At the r2SCAN level, a neutral S vacancy in Cu2SiS3 (Cmc21) (site 8b at 0.16 0.18 0.38, S-rich) shows an unrelaxed E<sub>form</sub> of 3.64 eV and a variation of the total magnetic moment of 0.0 μB. According to r2SCAN, a neutral Sr vacancy in Sr2Cu2ZnO2S2 (I4/mmm) (Sr-rich) has an unrelaxed E<sub>form</sub> of 6.04 eV and a variation of the total magnetic moment of 0.0 μB. At the r2SCAN level, v<sub>Cu</sub><sup>0</sup> in monoclinic CuF<sub>2</sub>O<sub>3</sub>W (P2<sub>1</sub>/m) (Cu-rich) shows an unrelaxed E<sub>form</sub> of 6.26 eV. According to r2SCAN, a neutral Sc vacancy in Sc3Rh5B2 (P4/mbm) (site 2a at 0 0 0, Sc-rich) has an unrelaxed E<sub>form</sub> of 4.04 eV and a variation of the total magnetic moment of 0.0 μB.